Crystal  Space group  Case  Theory  Minimum interatomic distance r_min for Ag-Ag pairs [angstrom]  Minimum Ag–Cu nearest-neighbor distance [angstrom]  Minimum interatomic distance r_min for Cu-Cu pairs [angstrom]
copper (Cu)  #225  random substitution of copper by silver, 25.0 per 100 lattice sites  PBEsol  2.62  2.52  2.42